First-principles data

## orthorhombic intermetallic LiAu₂Bi [Cmcm]
phonons alone in r2SCAN, at 300 K results
electronic mean free path ℓ at T = 300 K calculated with r²SCAN: 6.1 nm

## tetragonal intermetallic YBeAl₃ [I4mm]
phonons alone in r2SCAN, at 300 K results
electronic mean free path ℓ at T = 300 K calculated with r²SCAN: 11.5 nm

## L12 trinickel silicide
phonons alone in r2SCAN, at 300 K results
electronic mean free path ℓ at T = 300 K calculated with r²SCAN: 9.5 nm

## NiAuSn2 [P-3m1]
phonons alone in r2SCAN, at 300 K results
electronic mean free path ℓ at T = 300 K calculated with r²SCAN: 11.4 nm

## orthorhombic intermetallic LiPdCu₄ [Cmmm]
phonons alone in r2SCAN, at 300 K results
electronic mean free path ℓ at T = 300 K calculated with r²SCAN: 31.9 nm

## orthorhombic LaYSi₂H₂ [Amm2]
phonons alone in r2SCAN, at 300 K results
electronic mean free path ℓ at T = 300 K calculated with r²SCAN: 15.4 nm

## tetragonal Zr₂SiAsSe₂ [P4̄m2]
phonons alone in r2SCAN, at 300 K results
electronic mean free path ℓ at T = 300 K calculated with r²SCAN: 6.0 nm

## tetragonal intermetallic SrAu₂Al₂ [P4/nmm]
phonons alone in r2SCAN, at 300 K results
electronic mean free path ℓ at T = 300 K calculated with r²SCAN: 6.2 nm

## cubic niobium ruthenium hydride NbRu₃H [Pm3̄m]
phonons alone in r2SCAN, at 300 K results
electronic mean free path ℓ at T = 300 K calculated with r²SCAN: 7.3 nm

## cubic intermetallic MgPtSn [F4̄3m]
phonons alone in r2SCAN, at 300 K results
electronic mean free path ℓ at T = 300 K calculated with r²SCAN: 14.2 nm

## orthorhombic titanium niobium boride Ti₂NbB₄ [Pmm2]
phonons alone in r2SCAN, at 300 K results
electronic mean free path ℓ at T = 300 K calculated with r²SCAN: 17.1 nm

## tetragonal intermetallic YInSn₂ [P4/mmm]
phonons alone in r2SCAN, at 300 K results
electronic mean free path ℓ at T = 300 K calculated with r²SCAN: 7.9 nm

## LiNiGa2 [Fm-3m]
phonons alone in r2SCAN, at 300 K results
electronic mean free path ℓ at T = 300 K calculated with r²SCAN: 14.3 nm

## cubic intermetallic ZrMoTc₂ [Fm3̄m]
phonons alone in r2SCAN, at 300 K results
electronic mean free path ℓ at T = 300 K calculated with r²SCAN: 20.5 nm

## tetragonal tantalum nitride Ta₄N₅ [I4/m]
phonons alone in r2SCAN, at 300 K results
electronic mean free path ℓ at T = 300 K calculated with r²SCAN: 3.1 nm

## cubic lithium calcium rhodium hydride LiCa₄Rh₃H₁₂ [Im3̄m]
phonons alone in r2SCAN, at 300 K results
electronic mean free path ℓ at T = 300 K calculated with r²SCAN: 31.5 nm

## trigonal intermetallic Pt₂Al₃ [P3̄m1]
phonons alone in r2SCAN, at 300 K results
electronic mean free path ℓ at T = 300 K calculated with r²SCAN: 30.9 nm

## tetragonal calcium cobalt silicide CaCo₂Si₂ [I4/mmm]
phonons alone in r2SCAN, at 300 K results
electronic mean free path ℓ at T = 300 K calculated with r²SCAN: 14.6 nm

## tetragonal intermetallic NaLi₂PdAu₂ [P4/mmm]
phonons alone in r2SCAN, at 300 K results
electronic mean free path ℓ at T = 300 K calculated with r²SCAN: 22.3 nm

## Sc3TcAg2 [P4/mmm]
phonons alone in r2SCAN, at 300 K results
electronic mean free path ℓ at T = 300 K calculated with r²SCAN: 5.6 nm

## tetragonal intermetallic BaZn₂Sn₂ [P4/nmm]
phonons alone in r2SCAN, at 300 K results
electronic mean free path ℓ at T = 300 K calculated with r²SCAN: 11.4 nm

## BaPd3Tl2 [P6mm]
phonons alone in r2SCAN, at 300 K results
electronic mean free path ℓ at T = 300 K calculated with r²SCAN: 15.2 nm

## LiPd2Be [Fm-3m]
phonons alone in r2SCAN, at 300 K results
electronic mean free path ℓ at T = 300 K calculated with r²SCAN: 30.6 nm

## ZrIn3 [I4/mmm]
phonons alone in r2SCAN, at 300 K results
electronic mean free path ℓ at T = 300 K calculated with r²SCAN: 13.8 nm